Relaxed structures from a DFT study of Ti(C6H6)2 adsorbed on Si-terminated C54-TiSi2(111) precovered with 13.2 H per nm²

They can include metastable forms and reference structures, such as a clean host or a free molecule. Learned potentials proposed many of the starting structures, and made any amorphous part.

A slab (C12H36Si64Ti33, net moment 0.7 μB), relaxed in rev-vdW-DF2 with the first 40 atoms held:
145
Lattice="13.9682 0 0 -5.9337 13.0041 0 0 0 27.5" pbc="T T F"
Si 10.981 0.555 6
Si 1.509 2.181 6
Si 6.006 3.806 6
Si 10.502 5.432 6
Si 1.03 7.057 6
Si 5.526 8.683 6
Si -3.946 10.308 6
Si 0.551 11.934 6
Si 8.08 1.548 6.934
Si -1.392 3.174 6.934
Si 3.104 4.799 6.934
Si 7.601 6.425 6.934
Si -1.871 8.05 6.934
Si 2.625 9.676 6.934
Si 7.122 11.301 6.934
Si -2.35 12.927 6.934
Ti 13.449 0.798 7.256
Ti 3.977 2.423 7.256
Ti 8.473 4.049 7.256
Ti -0.999 5.674 7.256
Ti 3.498 7.3 7.256
Ti 7.994 8.925 7.256
Ti -1.478 10.551 7.256
Ti 3.019 12.176 7.256
Ti 6.051 0.165 8.19
Ti 10.548 1.791 8.19
Ti 1.076 3.416 8.19
Ti 5.572 5.042 8.19
Ti 10.068 6.667 8.19
Ti 0.597 8.293 8.19
Ti 5.093 9.918 8.19
Ti -4.379 11.544 8.19
Si 1.948 1.04 8.512
Si 6.445 2.666 8.512
Si 10.941 4.291 8.512
Si 1.469 5.917 8.512
Si 5.965 7.542 8.512
Si -3.506 9.168 8.512
Si 0.99 10.793 8.512
Si 5.486 12.419 8.512
Si 8.465 0.471 9.412
Si 13.017 2.077 9.405
Si 3.481 3.72 9.43
Si 8.026 5.325 9.411
Si -1.461 6.962 9.412
Si 3.06 8.566 9.393
Si 7.512 10.219 9.415
Si -1.899 11.806 9.412
Si 4.306 1.308 9.702
Si 8.812 2.942 9.743
Si -0.656 4.565 9.713
Si 3.835 6.191 9.736
Si 8.331 7.819 9.714
Si -1.126 9.422 9.725
Si 3.355 11.073 9.694
Si 7.852 12.692 9.732
Si 10.89 0.625 10.463
Si 5.896 3.881 10.465
Si -3.992 10.374 10.503
Si 1.039 7.145 10.632
Si 1.491 2.274 10.683
Si 10.457 5.487 10.657
Si 5.513 8.774 10.68
Si 0.541 12.054 10.672
Ti 1.334 9.649 10.925
Ti 6.783 1.545 11.029
Ti 11.275 3.077 10.999
Ti 6.27 6.344 11.016
Ti -3.12 8 11.05
Ti 5.832 11.283 11.03
Ti -3.662 12.847 10.977
Ti 1.766 4.781 11.086
Ti -1.151 5.793 11.92
Si 4.636 0.104 11.997
Ti 13.477 0.849 12.043
Ti 3.902 2.455 11.959
Si -0.3 3.395 12.016
Si 8.659 6.62 12.041
Ti 3.402 7.345 12.026
Ti 7.888 8.937 11.99
Si 3.673 9.861 11.976
Ti -1.47 10.593 12.012
Ti 2.942 12.216 11.954
Ti 8.494 4.123 12.064
Si 9.181 1.754 12.188
Si 4.192 5.013 12.164
Si -0.485 8.277 12.179
Si 8.256 11.478 12.177
H -2.319 7.135 12.5
Si 11.076 0.38 12.775
Si 6.097 3.666 12.781
Si -3.842 9.985 12.817
Si 2.011 0.951 13.206
H 4.642 1.161 13.234
Si 11.04 4.123 13.243
Si 5.914 7.512 13.213
Si 1.046 10.754 13.162
H 3.658 10.913 13.225
H 8.516 7.66 13.299
H -1.236 9.212 13.276
H 2.646 2.396 13.428
H 8.774 2.781 13.388
H 3.768 6.054 13.355
H 4.419 8.178 13.433
H 6.563 8.966 13.425
H 1.648 12.226 13.391
H 7.821 12.51 13.368
H 0.54 1.589 13.458
H 9.595 4.86 13.475
Si 0.882 6.594 13.464
H 2.153 7.571 13.482
H -2.665 10.862 13.518
H -0.452 11.332 13.457
H 12.315 1.058 13.586
H 7.335 4.359 13.595
H -2.137 5.447 13.564
H 2.289 4.493 14.091
H 1.328 10.167 14.518
H 2.235 0.337 14.562
H 11.202 3.466 14.59
H 6.091 6.926 14.591
H -1.972 7.43 14.571
H 0.382 3.16 14.955
C 1.98 4.617 15.131
H -0.12 8.993 15.222
C 0.937 3.812 15.63
H 3.464 6.167 15.566
C -1.506 7.337 15.551
C -0.441 8.215 15.91
C 2.679 5.534 15.976
H 11.229 5.654 16.136
Ti 0.402 6.019 16.166
C -1.947 6.341 16.435
C 0.574 3.902 16.998
C 0.15 8.118 17.183
H -0.229 3.284 17.397
C 2.367 5.559 17.351
H 0.949 8.801 17.469
C -1.321 6.203 17.694
C 1.342 4.734 17.862
H 2.895 6.243 18.017
C -0.289 7.113 18.076
H -1.647 5.429 18.386
H 1.095 4.779 18.922
H 0.165 7.029 19.062

A slab (C12H36Si64Ti33, net moment 0.7 μB), relaxed in rev-vdW-DF2 with the first 40 atoms held:
145
Lattice="13.9682 0 0 -5.9337 13.0041 0 0 0 27.5" pbc="T T F"
Si 10.981 0.555 6
Si 1.509 2.181 6
Si 6.006 3.806 6
Si 10.502 5.432 6
Si 1.03 7.057 6
Si 5.526 8.683 6
Si -3.946 10.308 6
Si 0.551 11.934 6
Si 8.08 1.548 6.934
Si -1.392 3.174 6.934
Si 3.104 4.799 6.934
Si 7.601 6.425 6.934
Si -1.871 8.05 6.934
Si 2.625 9.676 6.934
Si 7.122 11.301 6.934
Si -2.35 12.927 6.934
Ti 13.449 0.798 7.256
Ti 3.977 2.423 7.256
Ti 8.473 4.049 7.256
Ti -0.999 5.674 7.256
Ti 3.498 7.3 7.256
Ti 7.994 8.925 7.256
Ti -1.478 10.551 7.256
Ti 3.019 12.176 7.256
Ti 6.051 0.165 8.19
Ti 10.548 1.791 8.19
Ti 1.076 3.416 8.19
Ti 5.572 5.042 8.19
Ti 10.068 6.667 8.19
Ti 0.597 8.293 8.19
Ti 5.093 9.918 8.19
Ti -4.379 11.544 8.19
Si 1.948 1.04 8.512
Si 6.445 2.666 8.512
Si 10.941 4.291 8.512
Si 1.469 5.917 8.512
Si 5.965 7.542 8.512
Si -3.506 9.168 8.512
Si 0.99 10.793 8.512
Si 5.486 12.419 8.512
Si 8.467 0.453 9.418
Si -0.938 2.058 9.421
Si 3.503 3.705 9.429
Si 8.029 5.315 9.407
Si -1.449 6.939 9.429
Si 3.062 8.554 9.401
Si 7.532 10.21 9.419
Si -1.935 11.801 9.431
Si 4.309 1.297 9.695
Si -0.642 4.534 9.745
Si 3.84 6.17 9.738
Si 8.347 7.818 9.696
Si -1.137 9.412 9.726
Si 3.365 11.062 9.71
Si 7.864 12.645 9.698
Si 8.834 2.924 9.751
Si 10.92 0.62 10.488
Si 1.446 2.305 10.604
Si 5.989 3.892 10.581
Si -4.001 10.394 10.618
Si 10.467 5.468 10.667
Si 1.045 7.133 10.65
Si 5.514 8.793 10.667
Si 0.517 12.033 10.68
Ti 6.27 6.369 10.942
Ti 1.329 9.64 10.928
Ti 6.765 1.518 11.027
Ti 11.32 3.06 11.05
Ti -3.126 7.992 11.048
Ti -3.703 12.889 10.968
Ti 1.802 4.778 11.082
Ti 5.853 11.285 11.052
Ti 13.415 0.83 11.883
Ti 3.848 2.435 11.93
Si 4.601 0.118 12.039
Ti 8.432 4.094 12.032
Ti -1.131 5.753 11.95
Si 8.631 6.608 12.015
Ti 3.438 7.287 12.035
Ti 7.907 8.937 11.956
Si 3.671 9.835 11.99
Ti -1.53 10.576 12.001
Ti 2.949 12.208 11.964
Si 9.154 1.742 12.18
Si -0.185 3.315 12.181
Si 4.348 4.917 12.181
Si -0.48 8.265 12.198
Si 8.338 11.427 12.211
H -2.313 7.122 12.492
Si 11.096 0.414 12.814
Si 1.654 1.304 13.153
Si 6.109 3.135 13.157
Si 5.944 7.495 13.181
Si -3.804 9.602 13.156
Si 1.015 10.747 13.163
H 3.692 10.897 13.227
H 4.365 1.2 13.284
H 2.487 2.667 13.255
Si 10.988 4.131 13.269
H 3.827 5.963 13.336
H 8.481 7.691 13.275
H -1.27 9.207 13.28
H -2.897 10.91 13.339
H 8.769 2.79 13.378
H 7.081 4.385 13.382
H 6.574 8.944 13.413
H 1.647 12.204 13.404
H 9.533 4.875 13.457
Si 0.921 6.585 13.484
H 2.21 7.543 13.497
H 4.445 8.103 13.453
H -0.487 11.327 13.455
H 12.473 0.777 13.617
H -2.167 5.444 13.587
H 2.422 4.549 14.155
H 6.274 2.525 14.535
H 6.18 6.862 14.527
H 1.29 10.149 14.516
H 1.937 0.798 14.552
H 11.109 3.482 14.624
H -1.917 7.315 14.616
H -3.648 9.059 14.564
H 0.608 3.148 15.114
C 2.136 4.688 15.199
H -0.148 8.976 15.24
H 3.555 6.318 15.54
C -1.446 7.255 15.594
C 1.147 3.851 15.752
C -0.427 8.191 15.939
C 2.811 5.663 15.992
H 11.373 5.523 16.202
Ti 0.518 6.044 16.224
C -1.838 6.253 16.492
C 0.821 3.967 17.127
C 0.163 8.145 17.215
C 2.533 5.724 17.374
H 0.926 8.872 17.492
H 0.063 3.323 17.569
C -1.203 6.161 17.751
C 1.565 4.866 17.94
H 3.042 6.456 18.001
C -0.223 7.131 18.122
H -1.491 5.383 18.456
H 1.345 4.934 19.005
H 0.233 7.088 19.11

A slab (C12H36Si64Ti33), relaxed in rev-vdW-DF2 with the first 40 atoms held:
145
Lattice="13.9682 0 0 -5.9337 13.0041 0 0 0 27.5" pbc="T T F"
Si 10.981 0.555 6
Si 1.509 2.181 6
Si 6.006 3.806 6
Si 10.502 5.432 6
Si 1.03 7.057 6
Si 5.526 8.683 6
Si -3.946 10.308 6
Si 0.551 11.934 6
Si 8.08 1.548 6.934
Si -1.392 3.174 6.934
Si 3.104 4.799 6.934
Si 7.601 6.425 6.934
Si -1.871 8.05 6.934
Si 2.625 9.676 6.934
Si 7.122 11.301 6.934
Si -2.35 12.927 6.934
Ti 13.449 0.798 7.256
Ti 3.977 2.423 7.256
Ti 8.473 4.049 7.256
Ti -0.999 5.674 7.256
Ti 3.498 7.3 7.256
Ti 7.994 8.925 7.256
Ti -1.478 10.551 7.256
Ti 3.019 12.176 7.256
Ti 6.051 0.165 8.19
Ti 10.548 1.791 8.19
Ti 1.076 3.416 8.19
Ti 5.572 5.042 8.19
Ti 10.068 6.667 8.19
Ti 0.597 8.293 8.19
Ti 5.093 9.918 8.19
Ti -4.379 11.544 8.19
Si 1.948 1.04 8.512
Si 6.445 2.666 8.512
Si 10.941 4.291 8.512
Si 1.469 5.917 8.512
Si 5.965 7.542 8.512
Si -3.506 9.168 8.512
Si 0.99 10.793 8.512
Si 5.486 12.419 8.512
Si 8.476 0.469 9.415
Si 13.008 2.071 9.436
Si 3.476 3.699 9.428
Si 8.05 5.305 9.44
Si -1.467 6.973 9.397
Si 3.058 8.562 9.382
Si 7.529 10.202 9.42
Si -1.891 11.812 9.427
Si 4.298 1.32 9.69
Si 8.837 2.922 9.718
Si -0.668 4.535 9.704
Si 3.835 6.176 9.734
Si 8.334 7.78 9.724
Si 3.35 11.082 9.685
Si 7.846 12.683 9.711
Si -1.131 9.428 9.774
Si 10.924 0.663 10.486
Si 5.922 3.885 10.488
Si -4.001 10.391 10.484
Si 0.987 7.155 10.569
Si 1.408 2.289 10.748
Si 10.457 5.487 10.711
Si 5.53 8.76 10.656
Si 0.54 12.048 10.742
Ti 1.334 9.636 10.912
Ti 1.759 4.788 11.025
Ti 6.284 6.339 11.017
Ti -3.128 8.02 11.016
Ti 5.825 11.273 11.005
Ti -3.666 12.86 10.952
Ti 6.806 1.55 11.054
Ti 11.308 3.113 11.126
Ti -1.131 5.832 11.805
Si 3.685 9.823 11.933
Si 4.647 0.132 12.029
Ti 13.465 0.8 12.042
Ti 3.882 2.453 11.968
Ti 8.463 4.115 11.957
Ti 3.406 7.307 12.017
Ti 7.897 8.92 11.976
Ti 2.958 12.165 11.974
Si 9.226 1.715 12.116
Si 8.684 6.583 12.109
Ti -1.437 10.612 12.125
Si 8.258 11.448 12.149
Si 4.166 4.98 12.194
Si -0.453 8.236 12.25
Si -0.309 3.423 12.389
H -2.078 7.288 12.419
Si 11.074 0.247 12.776
Si 6.106 3.613 12.802
Si -3.849 9.953 12.787
Si 2.01 0.93 13.21
H 4.555 1.236 13.248
Si 1.107 6.284 13.155
Si 5.913 7.526 13.204
Si 1.179 10.549 13.242
H 3.721 10.85 13.2
H -1.515 12.105 13.247
H 8.489 7.69 13.3
H 7.796 12.452 13.346
H 2.579 2.406 13.435
Si 10.948 4.411 13.36
H -2.014 5.64 13.417
H 3.781 6.041 13.389
H 2.075 7.537 13.383
H 4.413 8.182 13.413
H 6.558 8.984 13.405
H -1.192 9.125 13.363
H 12.289 1.011 13.548
H 0.516 1.371 13.541
H 1.74 12.03 13.497
H 7.364 4.257 13.597
H -2.65 10.659 13.621
H -0.276 10.951 13.661
H -0.015 3.49 13.878
H 10.586 7.23 14.153
H 2.322 0.269 14.527
H 1.546 9.862 14.528
H 8.453 2.382 14.587
H 1.202 5.758 14.578
H 6.102 6.944 14.583
H 10.893 1.952 14.681
C 10.54 6.905 15.192
H -1.302 6.42 15.281
H 8.404 7.288 15.365
C 10.395 2.415 15.53
C 9.011 2.645 15.486
C -2.245 6.445 15.827
C 9.304 6.948 15.877
Ti 10.105 4.699 15.986
H 7.276 3.504 16.513
C 8.346 3.303 16.557
H 12.243 2.593 16.69
C 11.174 2.793 16.661
C -2.303 6.026 17.164
C 9.24 6.515 17.21
C 9.083 3.512 17.747
H -1.405 5.666 17.666
C 10.468 3.249 17.803
H 8.296 6.541 17.753
C 10.429 6.076 17.857
H 8.588 3.942 18.618
H 11.015 3.471 18.719
H 10.385 5.764 18.898

A slab (C12H36Si64Ti33), relaxed in rev-vdW-DF2 with the first 40 atoms held:
145
Lattice="13.9682 0 0 -5.9337 13.0041 0 0 0 27.5" pbc="T T F"
Si 10.981 0.555 6
Si 1.509 2.181 6
Si 6.006 3.806 6
Si 10.502 5.432 6
Si 1.03 7.057 6
Si 5.526 8.683 6
Si -3.946 10.308 6
Si 0.551 11.934 6
Si 8.08 1.548 6.934
Si -1.392 3.174 6.934
Si 3.104 4.799 6.934
Si 7.601 6.425 6.934
Si -1.871 8.05 6.934
Si 2.625 9.676 6.934
Si 7.122 11.301 6.934
Si -2.35 12.927 6.934
Ti 13.449 0.798 7.256
Ti 3.977 2.423 7.256
Ti 8.473 4.049 7.256
Ti -0.999 5.674 7.256
Ti 3.498 7.3 7.256
Ti 7.994 8.925 7.256
Ti -1.478 10.551 7.256
Ti 3.019 12.176 7.256
Ti 6.051 0.165 8.19
Ti 10.548 1.791 8.19
Ti 1.076 3.416 8.19
Ti 5.572 5.042 8.19
Ti 10.068 6.667 8.19
Ti 0.597 8.293 8.19
Ti 5.093 9.918 8.19
Ti -4.379 11.544 8.19
Si 1.948 1.04 8.512
Si 6.445 2.666 8.512
Si 10.941 4.291 8.512
Si 1.469 5.917 8.512
Si 5.965 7.542 8.512
Si -3.506 9.168 8.512
Si 0.99 10.793 8.512
Si 5.486 12.419 8.512
Si 8.493 0.467 9.434
Si 13.024 2.06 9.418
Si 3.496 3.713 9.422
Si 8.024 5.312 9.403
Si -1.466 6.966 9.412
Si 3.075 8.568 9.386
Si 7.541 10.202 9.427
Si -1.907 11.821 9.418
Si 4.306 1.324 9.695
Si 8.833 2.937 9.749
Si -0.67 4.554 9.716
Si 3.846 6.181 9.723
Si 8.339 7.801 9.693
Si -1.141 9.449 9.733
Si 3.356 11.075 9.686
Si 7.838 12.672 9.692
Si 10.913 0.612 10.514
Si 1.006 7.161 10.516
Si -4.041 10.349 10.497
Si 5.997 3.883 10.624
Si 5.52 8.787 10.643
Si 1.427 2.287 10.722
Si 10.454 5.485 10.656
Si 0.542 12.043 10.731
Ti 1.352 9.629 10.937
Ti 6.782 1.533 11.049
Ti 1.787 4.789 11.022
Ti 6.286 6.369 10.967
Ti -3.118 7.993 11.018
Ti 5.835 11.266 10.995
Ti -3.693 12.833 10.951
Ti 11.323 3.075 11.061
Ti -1.181 5.803 11.898
Ti 7.913 8.965 11.932
Si 3.694 9.857 11.948
Ti 2.964 12.235 11.924
Si 4.627 0.116 12.044
Ti 13.436 0.816 11.963
Ti 3.852 2.428 11.993
Ti 8.419 4.12 12.029
Si 8.655 6.626 12.011
Ti 3.476 7.337 12.01
Si 4.272 4.963 12.109
Ti -1.409 10.623 12.054
Si 9.154 1.765 12.17
Si -0.612 8.292 12.185
Si 8.226 11.48 12.182
Si -0.286 3.386 12.274
H -2.171 7.251 12.52
Si 1.08 6.617 12.835
Si -3.804 10.173 12.844
Si 11.095 0.595 12.888
H 3.89 10.958 13.13
Si 1.932 0.914 13.192
Si 6.004 3.436 13.188
Si 5.988 7.574 13.163
H 8.614 7.709 13.242
Si 1.199 10.625 13.225
H -1.703 12.043 13.221
H 4.438 1.196 13.294
Si 10.98 4.182 13.268
H 3.793 6.009 13.29
H 7.612 12.494 13.315
H 2.481 2.396 13.382
H 8.764 2.821 13.351
H 9.509 4.909 13.436
H 4.484 8.165 13.425
H 6.593 9.043 13.357
H -1.249 9.204 13.371
H 0.441 1.358 13.518
H 7.215 4.485 13.46
H -2.232 5.55 13.544
H 2.254 7.473 13.542
H 1.786 12.087 13.464
H -0.258 11.036 13.603
H -0.021 3.49 13.768
H 7.211 1.199 14.015
H 2.242 0.28 14.523
H 2.962 4.163 14.453
H 6.254 7.001 14.529
H 1.554 9.936 14.514
H 11.105 3.592 14.646
H -0.57 12.813 14.943
C 6.899 1.344 15.051
H 4.859 5.69 15.054
H 8.346 2.947 15.439
C 3.432 4.085 15.433
C 5.885 0.519 15.582
C 4.524 4.934 15.757
C 7.568 2.314 15.863
Ti 5.291 2.73 16.039
H 2.165 2.433 16.059
C 2.975 3.107 16.339
C 5.504 0.652 16.94
C 5.148 4.829 17.017
C 7.256 2.372 17.235
H 5.975 5.488 17.276
H 4.723 0.019 17.358
C 3.601 2.988 17.597
C 6.241 1.543 17.773
H 7.763 3.093 17.877
C 4.671 3.866 17.943
H 3.261 2.24 18.311
H 5.996 1.613 18.831
H 5.132 3.79 18.925

A slab (C12H36Si64Ti33), relaxed in rev-vdW-DF2 with the first 40 atoms held:
145
Lattice="13.9682 0 0 -5.9337 13.0041 0 0 0 27.5" pbc="T T F"
Si 10.981 0.555 6
Si 1.509 2.181 6
Si 6.006 3.806 6
Si 10.502 5.432 6
Si 1.03 7.057 6
Si 5.526 8.683 6
Si -3.946 10.308 6
Si 0.551 11.934 6
Si 8.08 1.548 6.934
Si -1.392 3.174 6.934
Si 3.104 4.799 6.934
Si 7.601 6.425 6.934
Si -1.871 8.05 6.934
Si 2.625 9.676 6.934
Si 7.122 11.301 6.934
Si -2.35 12.927 6.934
Ti 13.449 0.798 7.256
Ti 3.977 2.423 7.256
Ti 8.473 4.049 7.256
Ti -0.999 5.674 7.256
Ti 3.498 7.3 7.256
Ti 7.994 8.925 7.256
Ti -1.478 10.551 7.256
Ti 3.019 12.176 7.256
Ti 6.051 0.165 8.19
Ti 10.548 1.791 8.19
Ti 1.076 3.416 8.19
Ti 5.572 5.042 8.19
Ti 10.068 6.667 8.19
Ti 0.597 8.293 8.19
Ti 5.093 9.918 8.19
Ti -4.379 11.544 8.19
Si 1.948 1.04 8.512
Si 6.445 2.666 8.512
Si 10.941 4.291 8.512
Si 1.469 5.917 8.512
Si 5.965 7.542 8.512
Si -3.506 9.168 8.512
Si 0.99 10.793 8.512
Si 5.486 12.419 8.512
Si 8.489 0.471 9.432
Si 13.024 2.06 9.419
Si 3.476 3.712 9.423
Si 8.031 5.312 9.411
Si -1.464 6.97 9.41
Si 3.074 8.572 9.39
Si 7.543 10.201 9.429
Si -1.903 11.821 9.424
Si 4.294 1.321 9.691
Si -0.675 4.553 9.714
Si 3.841 6.187 9.74
Si 8.335 7.8 9.699
Si -1.142 9.452 9.736
Si 3.352 11.08 9.685
Si 7.841 12.675 9.694
Si 8.836 2.937 9.759
Si 10.905 0.614 10.507
Si 5.909 3.89 10.467
Si 1.003 7.171 10.516
Si -4.036 10.358 10.498
Si 1.428 2.294 10.728
Si 10.464 5.49 10.652
Si 5.528 8.773 10.659
Si 0.536 12.055 10.73
Ti 1.35 9.64 10.944
Ti 6.782 1.552 11.035
Ti 1.774 4.798 11.03
Ti 6.287 6.346 11.01
Ti -3.118 8 11.017
Ti 5.836 11.267 10.991
Ti -3.689 12.844 10.963
Ti 11.322 3.073 11.065
Ti -1.173 5.812 11.89
Ti 7.907 8.956 11.943
Si 3.7 9.87 11.948
Ti 2.958 12.237 11.931
Si 4.624 0.129 12.05
Ti 13.449 0.821 11.965
Ti 3.863 2.452 11.967
Si 8.668 6.633 12.026
Ti 3.46 7.359 12.028
Ti 8.489 4.134 12.053
Ti -1.414 10.638 12.057
Si 9.133 1.756 12.217
Si 4.175 5.003 12.193
Si -0.618 8.307 12.185
Si 8.223 11.482 12.182
Si -0.292 3.393 12.275
H -2.165 7.259 12.512
Si 6.084 3.625 12.777
Si 1.069 6.63 12.836
Si -3.809 10.177 12.846
Si 11.097 0.57 12.872
H 3.833 10.97 13.144
Si 1.964 0.945 13.206
Si 5.973 7.529 13.209
Si 1.184 10.66 13.232
H -1.69 12.059 13.229
H 4.53 1.229 13.263
Si 11.022 4.193 13.275
H 8.625 7.715 13.255
H 7.649 12.51 13.328
H 2.544 2.42 13.42
H 8.77 2.817 13.398
H 9.558 4.926 13.447
H 3.789 6.054 13.382
H 4.485 8.196 13.417
H 6.612 8.98 13.385
H -1.259 9.214 13.371
H 0.468 1.381 13.516
H -2.202 5.569 13.537
H 2.226 7.499 13.549
H 1.757 12.137 13.466
H 7.305 4.357 13.572
H -0.272 11.063 13.619
H -0.029 3.498 13.768
H 5.975 11.071 14.308
H 2.266 0.3 14.533
H 1.555 9.972 14.518
H 6.171 6.951 14.583
H 11.166 3.625 14.656
H 12.824 1.764 15.207
C 5.929 10.883 15.38
H 3.795 11.318 15.519
H 8.064 10.477 15.555
C 7.117 10.557 16.09
C 4.692 11.03 16.069
C 12.7 1.464 16.247
H 10.562 1.896 16.274
H 0.808 0.845 16.483
C 11.413 1.535 16.852
C -0.163 0.941 16.97
Ti 6.213 12.399 17.049
C 7.067 10.368 17.502
C 4.64 10.836 17.479
H 3.699 10.966 18.012
H 7.977 10.137 18.054
C 11.237 1.108 18.201
C 5.826 10.501 18.194
C 13.631 0.505 18.317
H 10.25 1.147 18.661
H 0.503 0.088 18.869
C 12.348 0.601 18.935
H 5.791 10.375 19.275
H 12.21 0.254 19.958

A slab (C12H36Si64Ti33), relaxed in rev-vdW-DF2 with the first 40 atoms held:
145
Lattice="13.9682 0 0 -5.9337 13.0041 0 0 0 27.5" pbc="T T F"
Si 10.981 0.555 6
Si 1.509 2.181 6
Si 6.006 3.806 6
Si 10.502 5.432 6
Si 1.03 7.057 6
Si 5.526 8.683 6
Si -3.946 10.308 6
Si 0.551 11.934 6
Si 8.08 1.548 6.934
Si -1.392 3.174 6.934
Si 3.104 4.799 6.934
Si 7.601 6.425 6.934
Si -1.871 8.05 6.934
Si 2.625 9.676 6.934
Si 7.122 11.301 6.934
Si -2.35 12.927 6.934
Ti 13.449 0.798 7.256
Ti 3.977 2.423 7.256
Ti 8.473 4.049 7.256
Ti -0.999 5.674 7.256
Ti 3.498 7.3 7.256
Ti 7.994 8.925 7.256
Ti -1.478 10.551 7.256
Ti 3.019 12.176 7.256
Ti 6.051 0.165 8.19
Ti 10.548 1.791 8.19
Ti 1.076 3.416 8.19
Ti 5.572 5.042 8.19
Ti 10.068 6.667 8.19
Ti 0.597 8.293 8.19
Ti 5.093 9.918 8.19
Ti -4.379 11.544 8.19
Si 1.948 1.04 8.512
Si 6.445 2.666 8.512
Si 10.941 4.291 8.512
Si 1.469 5.917 8.512
Si 5.965 7.542 8.512
Si -3.506 9.168 8.512
Si 0.99 10.793 8.512
Si 5.486 12.419 8.512
Si 8.489 0.471 9.432
Si 13.024 2.06 9.42
Si 3.475 3.712 9.423
Si 8.03 5.312 9.411
Si -1.464 6.97 9.41
Si 3.074 8.572 9.391
Si 7.543 10.201 9.429
Si -1.904 11.821 9.424
Si 4.293 1.321 9.691
Si -0.675 4.553 9.714
Si 3.841 6.187 9.74
Si 8.334 7.8 9.699
Si -1.142 9.452 9.736
Si 3.352 11.08 9.685
Si 7.84 12.675 9.693
Si 8.836 2.937 9.758
Si 10.904 0.614 10.507
Si 5.907 3.89 10.467
Si 1.003 7.172 10.515
Si -4.036 10.358 10.498
Si 1.427 2.294 10.729
Si 10.464 5.491 10.651
Si 5.528 8.773 10.659
Si 0.536 12.056 10.73
Ti 1.349 9.64 10.944
Ti 6.782 1.553 11.035
Ti 1.773 4.798 11.03
Ti 6.287 6.346 11.011
Ti -3.119 8 11.016
Ti 5.836 11.267 10.99
Ti -3.689 12.845 10.963
Ti 11.322 3.074 11.066
Ti -1.174 5.812 11.89
Ti 7.907 8.956 11.944
Si 3.701 9.871 11.949
Ti 2.957 12.238 11.931
Si 4.624 0.129 12.05
Ti 13.448 0.822 11.966
Ti 3.862 2.452 11.967
Si 8.668 6.633 12.026
Ti 3.46 7.36 12.028
Ti 8.487 4.135 12.052
Ti -1.414 10.638 12.057
Si 9.133 1.757 12.217
Si 4.174 5.004 12.193
Si -0.619 8.308 12.185
Si 8.225 11.482 12.178
Si -0.294 3.393 12.277
H -2.166 7.259 12.512
Si 6.083 3.627 12.776
Si 1.068 6.632 12.835
Si -3.809 10.177 12.846
Si 11.095 0.571 12.872
H 3.826 10.969 13.147
Si 1.961 0.944 13.207
Si 5.973 7.53 13.209
Si 1.182 10.661 13.232
H -1.692 12.06 13.229
H 4.529 1.229 13.264
Si 11.017 4.197 13.274
H 8.624 7.715 13.255
H 7.648 12.508 13.325
H 2.542 2.419 13.42
H 8.769 2.818 13.396
H 9.553 4.933 13.441
H 3.789 6.056 13.382
H 4.484 8.198 13.417
H 6.613 8.98 13.388
H -1.259 9.215 13.371
H 0.465 1.379 13.519
H -2.205 5.571 13.536
H 2.226 7.5 13.55
H 1.754 12.138 13.465
H 7.304 4.356 13.572
H -0.274 11.063 13.619
H -0.033 3.498 13.771
H 5.944 11.106 14.292
H 2.263 0.3 14.535
H 1.553 9.972 14.517
H 6.169 6.951 14.583
H 11.153 3.633 14.657
H 12.691 1.829 15.226
C 5.933 10.907 15.363
H 8.094 10.641 15.489
H 3.78 11.199 15.55
C 7.156 10.655 16.044
C 4.704 10.964 16.078
C 12.576 1.513 16.262
H 10.427 1.883 16.302
H 0.703 0.957 16.485
C 11.29 1.539 16.872
C -0.269 1.016 16.976
Ti 6.157 12.423 17.043
C 7.148 10.45 17.456
C 4.695 10.755 17.486
H 8.082 10.274 17.986
H 3.759 10.818 18.04
C 11.131 1.093 18.216
C 5.915 10.493 18.174
C 13.543 0.559 18.318
H 10.147 1.099 18.682
H 0.429 0.161 18.862
C 12.259 0.609 18.941
H 5.911 10.354 19.253
H 12.137 0.247 19.96
